Simulation summary

YSc₂O₄ (Cmcm) by r2SCAN meta-GGA -> bulk modulus 184 GPa
Ir2TaO6 (P42/mnm), (110) surface by r2SCAN meta-GGA -> surface energy 1.49 J/m²
FeNiSb₆ (Pn3̄), neutral nickel vacancy, Ni-rich by r2SCAN meta-GGA -> formation energy 2.56 eV
Ti₂W₃N₆ (P6₃/mcm) by r2SCAN meta-GGA -> magnetic moment 0.00 μB per atom
ZnSeO3 (Pnma) by r2SCAN meta-GGA -> hole self-trapping energy 0.48 eV, depth of the self-trapped hole's level 1.38 eV
Nb₂N₃ (Fddd), (100) face by r2SCAN meta-GGA -> surface energy 0.96 J/m²
Zr8B5AsN4 (P63/mmc) by DFT (PBEsol) -> volume 12.2 Å³ per atom
HoAl₃ (P6₃/mmc), (202̄1) face by r2SCAN meta-GGA -> work function 4.08 eV